| formula | case | theory | remark | isotropic hyperfine interaction with the indium-115 nucleus [MHz] | smallest-magnitude principal value of the ¹¹⁵In hyperfine tensor [MHz] | principal hyperfine parameter Aii of ¹¹⁵In (second largest in magnitude) [MHz] | strongest principal hyperfine coupling to the indium-115 nucleus [MHz] |
|---|---|---|---|---|---|---|---|
| amorphous form of InGaZnO4 | In atom (neighbours O at 2.14, 2.16, 2.24, 2.27, 2.32 and 2.35 Å; nearest metal Zn at 3.15 Å; 3.85 Å from the defect) at an O vacancy (charge +1; the missing O was bonded to 1 In and 3 Ga; nearest metals Ga at 2.0 Å, Ga at 2.3 Å, Ga at 2.4 Å, In at 2.5 Å and Ga at 3.7 Å) | LAK on r2SCAN geometries | not checked against measurements; a learned potential made the glass; it may ionize in a larger cell; the isotropic part lacks core polarization; this form is never the stable one in HSE06 | 66.6 | 65.9 | 66.5 | 67.2 |